compound  space group  system  method  remark  overall reaction energy per atom removed [eV]
SrF2(111)  -  reaction Sr* + 2 F* + HBr(g) → Sr vacancy + SrFBr(g) + HF(g) at a top Sr atom (originally bonded to 7 F), 1.29 nm² cell  rev-vdW-DF2//r2SCAN+rVV10  r2SCAN+rVV10 missed its lab check on which materials etch  5.88
six-coordinate site of α-AlF₃(01-12)  -  reaction Al* + 3 F* + CH3COOH(g) → Al vacancy + AlF2(CH3COO)(g) + HF(g) at a top Al atom (originally bonded to 6 F), 1.92 nm² cell  r2SCAN+rVV10  this method missed its lab check on which materials etch  5.26
fluorinated monoclinic HfO2(-111), with 18.3 F per nm²  -  reaction Hf* + 4 F* + 3 C2H6(g) → Hf vacancy + HfF(C2H5)3(g) + 3 HF(g) at a top Hf atom (originally bonded to 6 F; already out on the surface, 6.3 Å from its lattice site), in a rebuilt form of the surface, 1.31 nm² cell  ωB97M-V//r2SCAN+rVV10  r2SCAN+rVV10 missed its lab check on which materials etch; the surface has many rebuilt forms, and lower ones may exist; the surface is metastable, as it has a lower form  9.91
bulk solid GaF₃  R-3c  etch reaction GaF3(s) + 2 THF(g) → GaF3(THF)2(g)  ωB97M-V//r2SCAN+rVV10  only r2SCAN+rVV10 has a lab check's verdict  0.46
solid Ni  Fm-3m  etch reaction Ni(s) + PF3(g) → Ni(PF3)(g)  RPBE//r2SCAN+rVV10  only r2SCAN+rVV10 has a lab check's verdict  2.36
a-ZrF₄  -  reaction Zr* + 4 F* + 3 HNMe2(g) → Zr vacancy + ZrF(NMe2)3(g) + 3 HF(g) at a top Zr atom (originally bonded to 6 F), 1.39 nm² cell  rev-vdW-DF2//r2SCAN+rVV10  r2SCAN+rVV10 missed its lab check on which materials etch; one site of one small amorphous model  5.79
bulk solid PbF₂  Fm-3m  etch reaction PbF2(s) + NH3(g) → PbF2(NH3)(g)  r2SCAN+rVV10  -  1.59
fluorinated bixbyite In2O3(111), with 3.4 F per nm²  -  reaction In* + 3 F* + 2 NH3(g) → In vacancy + InF(NH2)2(g) + 2 HF(g) at a top In atom (originally bonded to 3 O and 3 F), 1.78 nm² cell  r2SCAN+rVV10  this method missed its lab check on which materials etch  7.52
bulk solid CoF₂  P42/mnm  etch reaction CoF2(s) + 2 HCl(g) → CoCl2(g) + 2 HF(g)  rev-vdW-DF2//r2SCAN+rVV10  only r2SCAN+rVV10 has a lab check's verdict  1.42
β-ZrF₄(100) slab with one ZrF₄ unit added  -  reaction Zr* + 4 F* + 3 H2(g) → ZrH3F(g) + 3 HF(g) at the added Zr atom (originally bonded to 6 F), 1.54 nm² cell  RPBE//r2SCAN+rVV10  r2SCAN+rVV10 missed its lab check on which materials etch  6.48
bulk solid ScF₃  Pm-3m  etch reaction ScF3(s) + 2 iPrOH(g) → ScF(OiPr)2(g) + 2 HF(g)  ωB97M-V//r2SCAN+rVV10  only r2SCAN+rVV10 has a lab check's verdict  4.77
CdF₂ (111)  -  reaction Cd* + 2 F* + NH3(g) → Cd vacancy + CdF2(NH3)(g) at a top Cd atom (originally bonded to 7 F), 1.50 nm² cell  ωB97M-V//r2SCAN+rVV10  not checked against measurements  3.92
LaF₃ (0001)  -  reaction La* + 3 F* + CF3COOH(g) → La vacancy + LaF2(CF3COO)(g) + HF(g) at a top La atom (originally bonded to 9 F), 1.33 nm² cell  HSE06-D3(BJ)//r2SCAN+rVV10  r2SCAN+rVV10 missed its lab check on which materials etch  5.58
NiF2(110)  -  reaction Ni* + 2 F* + 2 HNMe2(g) → Ni vacancy + Ni(NMe2)2(g) + 2 HF(g) at a top Ni atom (originally bonded to 5 F), 1.20 nm² cell  ωB97M-V//r2SCAN+rVV10  r2SCAN+rVV10 missed its lab check on which materials etch; its electronic state is in doubt  6.68
amorphous SiO₂ bearing 1.4 free OH groups per nm²  -  reaction Si* + 4 iPrOH(g) → Si vacancy holding 4 H + Si(OiPr)4(g) at a top Si atom (originally bonded to 4 O), 1.45 nm² cell  ωB97M-V//r2SCAN+rVV10  r2SCAN+rVV10 missed its lab check on which materials etch; a state may be metastable; another Si also takes a fifth neighbour, which the equation doesn't show; one patch of a glass that a learned potential made; the site is in a strained three-membered ring; the surface is metastable, as it has a lower form  -2.64
CuI (110)  -  reaction Cu* + I* + 2 PMe3(g) → Cu vacancy + CuI(PMe3)2(g) at a top Cu atom (originally bonded to 3 I), 1.52 nm² cell  rev-vdW-DF2//r2SCAN+rVV10  not checked against measurements; includes a rearrangement of the surface; the vacancy's form may be peculiar to r2SCAN+rVV10  0.08